Computed values

| Compound | Space group | System | Method | Remark | Result |
|---|---|---|---|---|---|
| pyroxene SrCoGe2O6 | - | - | r²SCAN+U | - | mean phonon frequency (Sr) 142 cm-1; mean phonon frequency (Co) 199 cm-1; mean phonon frequency (Ge) 295 cm-1; mean phonon frequency (O) 457 cm-1 |
| Cu2ZnSiSe4 | I-42m | - | r²SCAN+SOC | The undoped crystal's own electrons and holes change the coefficient by 10 μV/K or more up to 10¹⁸ per cm³ at 900 K, and the second set's often at heavier doping and lower temperature too. Those values hang on the gap, and on giving electrons and holes the same relaxation time. r2SCAN usually makes a gap too narrow. HSE06 gives these bands a gap of 1.50 eV | undoped Seebeck coefficient (a, 600 K) -453 μV/K; undoped Seebeck coefficient (a, 900 K) -302 μV/K; undoped Seebeck coefficient (c, 600 K) -437 μV/K; undoped Seebeck coefficient (c, 900 K) -300 μV/K |
| ordered Mg0.5Cd0.5Se | P3m1 | T = 300 K | r²SCAN+rVV10 | - | lattice thermal conductivity 7.6 W/(m K); isotopically pure lattice thermal conductivity 7.8 W/(m K); lattice thermal conductivity in 100 nm grains 4.1 W/(m K); lattice thermal diffusivity 5.3 mm²/s; isochoric heat capacity 1.43 MJ/(m³ K); heat capacity weighted anharmonic linewidth percent of frequency 1.4 |
| Sr2FeCrAsO3 | P4/nmm | T = 300 K | r2SCAN | - | frequency below which heat is carried in 100 nm grains (50%) 84 cm-1; frequency below which heat is carried in 100 nm grains (90%) 269 cm-1 |
| BaAl2Sb2O7 | R32 | - | r2SCAN | signs depend on the cell's orientation | second-harmonic coefficient (d11) -2.38 pm/V |
| Sr5CaTe6 | C2/m | - | r²SCAN+rVV10 | - | vibrational free energy (50 K) 18 meV/atom; vibrational free energy (100 K) 11 meV/atom; vibrational free energy (200 K) -18 meV/atom; vibrational free energy (298 K) -59 meV/atom; vibrational free energy (600 K) -228 meV/atom; vibrational free energy (1000 K) -513 meV/atom |
| calcium magnesium oxide | Pmmn | - | r2SCAN | - | mean phonon frequency (Ca) 266 cm-1; mean phonon frequency (Mg) 289 cm-1; mean phonon frequency (O) 384 cm-1 |
| ferric bromide | R-3 | T = 300 K | r²SCAN+U+rVV10 | - | median free path (heat carriers) 20 nm; median speed (heat carriers) 1.7 km/s; median lifetime (heat carriers) 10 ps |
| C18H20CuN4O6 | P-1 | - | r²SCAN+rVV10 | - | mean phonon frequency (N) 698 cm-1; mean phonon frequency (H) 1682 cm-1; mean phonon frequency (Cu) 204 cm-1; mean phonon frequency (C) 863 cm-1; mean phonon frequency (O) 484 cm-1 |
| Rb2Li14Pb3O14 | Immm | - | r2SCAN | - | highest polar longitudinal frequency 699 cm-1 |
| Mg2Ge3O8 | C2/m | - | r2SCAN | - | mean linear thermal expansion at 300 K 6.4 ppm/K; mean linear thermal expansion from 300 to 1000 K 8.1 ppm/K; fully quasi harmonic thermal expansion at 300 K 6.5 ppm/K; mean Gruneisen parameter at 300 K 1.04; thermal pressure at 300 K 2.9 MPa/K; zero point swelling 0.84 % of volume |
| Mg2InNbO6 | R3 | - | r2SCAN | - | electron Frohlich coupling 2.85; electron polaron binding 233 meV; electron polaron mass 2.6 m_e; hole Frohlich coupling 3.81; hole polaron binding 316 meV; hole polaron mass 5.6 m_e |